DFT results

formula	symmetry	system	functional	remark	result
L21 Ag2InSc	-	substitutional Cu on the Ag site, 1 in 16	SevenNet-0 (machine-learned potential)	-	substitution energy 0.2 eV
Fe4PtRh	#216	neutral Rh-on-Pt antisite, 24-atom cell, from the pure elements	HSE06 hybrid DFT	doubtful: it includes the strain energy of another functional's geometry	defect formation energy 0.5 eV
As2CdRb2Sr	#115	neutral Rb-site vacancy, 24-atom cell, from the pure elements	MS1	doubtful: it includes the strain energy of another functional's geometry	defect formation energy 2.0 eV
C2CrO6Tl	#148	-	GGA-PBEsol	-	largest spin moment on one atom 2.516 μB
K2NiF4-type Ca2SiO4	I4/mmm	Ba substituting for Ca, 1 in 10	HSE06 hybrid DFT	-	calculated widest gap near the Fermi level 5.916 eV; calculated gap between filled and empty levels 5.916 eV
iridium monoboride	#63	substitutional Cu on the Ir site, 1 in 16	r2SCAN meta-GGA	-	substitution energy 2.5 eV
ordered Zr0.5Ti0.5Ag4	#12	-	r2SCAN meta-GGA	-	transverse speed of sound in a polycrystal 1.891 km/s; elastic Debye temperature 243.8 K
C14 Ru2Y(10-10) surface	-	13.5 Å film	MS1	-	density of states within about 0.2 eV of the Fermi level 1.178 states/eV per atom